Computed values

With r2SCAN meta-GGA, we obtain for the Sc5Ru4Au (110) surface (P4/mmm, No. 123) (film thickness 9.1 Å) a D(E) averaged from about 0.2 eV below to about 0.2 eV above E_F of 0.781 states/eV per atom.
Calculations on a neutral platinum antisite on the niobium site in NbPt6Sn (P4/mmm, No. 123) (32-atom supercell) with HSE06 hybrid DFT yield a D(E) averaged from about 0.4 eV below to about 0.4 eV above E_F of 0.360 states/eV per atom.
Calculations on the YScO3 (10-11) surface (R-3, No. 148) (film thickness 13.6 Å) with HSE03+SOC yield an E_vac − E_VBM of 5.44 eV.
Calculations on the (010) surface of CsHIF7 (P-1) (15.5 Å film) with PET-MAD-S 1.6 (machine-learned potential) yield a surface energy σ of 0.21 J/m2.